DFT results

According to r²SCAN-D4//ωB97X-D3(BJ), gaseous Sn(hmds)(OH) (name: (bis(trimethylsilyl)amido)(hydroxo)tin) (remark: not checked against measurements) has an ionisation energy (vertical) of 7.99 eV, an adiabatic IE of 7.53 eV, a VEA of 0.53 eV, an adiabatic electron affinity EA_ad of 0.97 eV and an anion vertical detachment energy of 1.37 eV.
At the r²SCAN+rVV10 level, single Co adatom, θ-TaN(0001) with full NH coverage in place of the next N (remark: this method missed its lab check on barriers; the search for paths was incomplete; the program warned about an electronic state; the slab's magnetism may be an artefact; an idealized termination) shows a hopping barrier along the easiest diffusion direction of 1.062 eV.
At the r²SCAN+rVV10 level, a gain peak (mostly the O-H stretch of OH bonded to Si) in the infrared difference spectrum (after less before, reacting groups only, field normal to the surface, 20 cm-1 line width) of the step O-MoOCl3* + H2S → O-MoOCl2(SH)* + HCl (earlier: MoOCl4 binds at O-H and loses Cl as HCl) on α-cristobalite SiO2(101) surface with 4.9 single silanol groups per nm² (in-plane cell area of 1.6 nm²) (remark: not checked against measurements; the product may have lower forms) shows an IR intensity gained per cell (single-line equivalent at equal height) of 23 km/mol.
At the r²SCAN+rVV10//rev-vdW-DF2 level, TiI4* → TiI3* + I* on Si-terminated C54-TiSi2(111) with preadsorbed CH3 at 8.8 nm⁻² (in-plane cell area 1.36 nm²) (remark: the same calculation in rev-vdW-DF2 missed its lab check on clean surfaces' barriers; the surface itself rearranges; the layer rearranges into a higher form than its reference, and a lower one may exist; may include a further rebuilding of the surface; it binds differently on the clean surface; the clean surface's value is doubtful) shows a ΔETS relative to the clean surface (gas-phase reference for both) of 1.88 eV.
According to DFT (r2SCAN), an O atom (of a hydroxyl; neighbours Ga at 1.90 Å (which has 4 O), Zn at 2.20 Å (4 O), In at 2.34 Å (6 O); H at 0.979 Å; 0.98 Å from the defect) at two interstitial H from a split H2 (charge 0; as one H on metal and a hydroxyl; the metals nearest to either H are Zn at 1.6 Å, Zn at 1.9 Å, Ga at 2.3 Å, Zn at 2.5 Å and In at 2.7 Å) in amorphous In-Ga-Zn-O (In:Ga:Zn = 3:1:2) (remark: such values missed their lab check; a learned potential made the glass; includes a lasting rearrangement of the glass) has a nuclear quadrupole coupling constant C_Q of ¹⁷O of -5.77 MHz and an electric-field-gradient (EFG) asymmetry η of 0.33.
According to rev-vdW-DF2, the band of the symmetric Mo-F stretch of F bonded to Mo (one mode per cell) at the reacting site after the step O-MoF5* + H2O → O-MoF4(OH)* + HF (earlier: MoF6 binds at O-H and loses F as HF) on hydroxylated m-HfO2(-111) with 2.3 terminal and 2.3 bridging OH groups per nm² (in-plane cell area of 1.3 nm²) (remark: not checked against measurements; other bonds also changed, which the equation doesn't show; the product may have lower forms) has an integrated IR absorption intensity per cell, polarised along the surface normal of 75 km/mol.
At the hybrid DFT (HSE06) level, the Ir(Zn) defect in zinc oxide (charge 0, spin 3/2, about C3v symmetry, nucleus: O with 4 Zn at 1.96 to 1.98 Å, 5.02 Å from the atom with the most spin, mean of 6 alike) (remark: the sign means little, as η is near 1) shows a nuclear quadrupole coupling constant of ¹⁷O of 0.18 MHz and an EFG asymmetry (Vxx − Vyy)/Vzz of 0.91.
According to PBEsol on r²SCAN geometries, Ge diffusion via vacancies in orthorhombic dinickel silicide [Pnma, #62] (at a Ni lattice site with a paired Ni vacancy, cell axes ordered b < a < c) (remark: the same calculation in r2SCAN missed its lab check) has a Q at fixed vacancy concentration of 0.89 eV.
At the DFT (r2SCAN) level, a-In-Hf-Zn-O (In:Hf:Zn = 3:1:2) containing an H_i defect (remark: a learned potential made the glass; not checked against measurements; the RPA puts such levels lower in energy; some of its traps are shallow in r2SCAN, and may ionise in a larger cell) shows a spread (σ) between samples of the ε(+1/-1) level, each charge at its own most stable site of 0.20 eV.
At the hybrid DFT (HSE06) level, monoclinic (P21/c) Hf0.5Zr0.5O2 with Mg on 6.25% of the cation sites and Nb on 12.5% of the cation sites (stress-free, one quasi-random Hf13Zr13Nb4Mg2O64 cell) shows an εr^S (static, mean) of 19.6, a lowest principal static κ at fixed strain of 16.3, an ε2^S (static, ε1^S ≤ ε2^S ≤ ε3^S, principal values) of 20.2 and a maximum principal static dielectric constant, strain-clamped of 22.2.
At the DD-PBE0 on r²SCAN geometries level, an excess In atom in non-crystalline Zr2Al2O7 (cell average, taking the minimum-energy configuration from each cell) (remark: not checked against measurements; a learned potential made the glass) shows a (+/3+) CTL above the VBM of 3.81 eV.
According to DFT (r2SCAN), a Ga atom (bonded to 4 O; 3.34 Å from the defect) at interstitial H (charge -1; as a hydroxyl; nearest metals Ga at 2.5 Å, Ga at 2.7 Å, Ga at 3.1 Å, Ga at 3.3 Å and Ga at 3.3 Å) in a-Ga-Zn-O (cation ratio Ga:Zn = 2:1) (remark: such values missed their lab check; a learned potential made the glass; metals trap two of the electrons; includes a lasting rearrangement of the glass) has a ⁷¹Ga quadrupole coupling C_Q (eQV_zz/h) of 14.1 MHz and an electric-field-gradient (EFG) asymmetry η of 0.53.
According to PBEsol + harmonic transition-state theory on rescaled r²SCAN geometries and vibrations, one bromine atom introduced into the amorphous TiSi structure (average over simulation cells, without tunneling correction) (remark: not checked against measurements; a site's energy may be too low, if the glass itself settled; a most stable site has a host atom moved to another place, and a lower one may have been missed; a saddle's energy may be too low, if the glass itself settled; an unconverged hop may be higher; the chain of hops may not join up in DFT; mostly host atoms move at a saddle, so the prefactor is poor; for H in metallic glasses such barriers are mostly above the measured ones; a learned potential made the glass; may be off by several orders of magnitude) has a lg(D/(m²·s⁻¹)) at 25 °C of -57.9, a lg(D/(m²·s⁻¹)) at 100 °C of -47.7 and a lg(D/(m²·s⁻¹)) at 400 °C of -29.6.
According to DFT-PBEsol, the band of the symmetric Mo-F stretch of F bonded to Mo (mixed with the motion of the slab's own bonds; one mode per cell) at the reacting site after the step N-H* + MoF6 → N-MoF5* + HF on β-Si3N4(0001) with 6.0 NH2 and 6.0 NH per nm² (1.5 nm² cell) (remark: not checked against measurements; other bonds also changed, which the equation doesn't show; the product may have lower forms; less sure, as it couples to atoms that were held; rough, from few k-points) has an IIR per cell (in-plane, x + y) of 130 km/mol.
At the hybrid DFT (HSE06) level, an O vacancy near the interface of SiO2 on the polar faces of Al0.25Ga0.75N (4.7 Å into the amorphous SiO2 from interface 2, the N face, (000-1), of Al0.25Ga0.75N against SiO2, at a site bonded to 2 Si) (remark: one site in one model; its rebonding leaves an atom further out short of a bond) shows a net spin moment, q = +1 of 1 Bohr magnetons, a shortest Si-Si distance across the vacancy in charge state +1 of 4.06 Å and a largest Hirshfeld-projected spin on any one atom, an Si atom, charge state +1 of 0.65 Bohr magnetons.
According to r²SCAN on r²SCAN+rVV10 geometries, an O atom (bonded to C; one of 3 alike) of intact adsorbed Cr(CO)6 on bare Ru(0001) (coverage 0.99 per nm²) (remark: at best metastable, as a reacted form is lower) has an atoms-in-molecules (AIM) charge on O in the ground state of -1.12 e.